DFT results

## NbPtAl2 in I-4m2, on the lattice of NbNiAl2
revPBE results
density of states within about 0.2 eV of the Fermi level: 0.819 states/eV per atom
mean Fermi velocity: 3.048 10⁵ m/s

## monoclinic ordered PdSi0.25Ge0.75 in #6
DFT (PBE) results
density of states within about 0.2 eV of the Fermi level: 0.279 states/eV per atom